First-principles data

With DFT (r2SCAN), we obtain for an O atom (bonded to 3 Ga; 3.02 Å from the defect) at interstitial H (charge -1; as a hydroxyl; nearest metals Zn at 2.7 Å, Ga at 2.7 Å, Ga at 2.9 Å, In at 2.9 Å and Ga at 3.2 Å) in amorphous oxide with a metal composition of In:Ga:Zn = 1:3:2 (remark: not checked against measurements; a learned potential made the glass; metals trap two of the electrons, and in HSE06 such forms are almost never as stable as charge +1; without the cell's charged background, about 0.2 eV higher per unit of positive charge; with the core hole its sign may differ) an initial-state O 1s core-level shift (CLS) from the mean O binding energy in the defect-free film of 0.33 eV and an O 1s BE shift (initial state only, same atom, defective minus pristine) of -0.41 eV.
With rev-vdW-DF2, we obtain for SiHOC(CH3)(CHC(CH3)(O))(a) → SiOC(CH3)(CHC(CH3)(O))(a) + H(a) on ruthenium(10-11) (remark: not checked against measurements) a ΔE_rxn (species adsorbed separately) of -0.72 eV.
With DFT (r2SCAN), we obtain for an O atom (bonded to 1 In, 1 Ga and 2 Zn; 3.71 Å from the defect) at an O vacancy with one H 3.0 Å away (charge -1; as H on metal; the missing O was bonded to 1 In and 2 Zn; the metals nearest to the vacant site are In at 1.5 Å, Zn at 1.7 Å, Zn at 2.6 Å, Ga at 3.1 Å and Zn at 3.1 Å) in amorphous oxide with a metal composition of In:Ga:Zn = 1:1:4 (remark: not checked against measurements; a learned potential made the glass; metals trap two of the electrons, and in HSE06 such forms are almost never as stable as charge +1; without the cell's charged background, about 0.2 eV higher per unit of positive charge; with the core hole its sign may differ) an initial-state O 1s core-level shift (CLS) from the mean O binding energy in the defect-free film of -0.17 eV and an O 1s BE shift (initial state only, same atom, defective minus pristine) of 0.01 eV.
With rev-vdW-DF2//r²SCAN+rVV10, we obtain for the reaction O-Sn(NMe2)3* + N2H4 → O-Sn(NMe2)2(NHNH2)* + HNMe2 (co-reactant's ligand exchange; following O-H* + Sn(NMe2)4 → O-Sn(NMe2)3* + HNMe2; the grafted Sn is bonded to one O of the surface) on hydroxylated α-cristobalite SiO2(101) (single silanols, 4.9 OH/nm²) (simulation cell of area 1.63 nm²) (remark: not checked against measurements) an adsorption energy prior to reaction (negative values indicate binding) of -0.82 eV, a reaction energy with reactants and products at infinite separation of -0.09 eV, a reaction energy from separated reactants to separated products at the most favorable site found of -0.20 eV, a pre-desorption reaction energy E_rxn (vs. separated reactants) of -0.77 eV and a gaseous product desorption energy of 0.68 eV.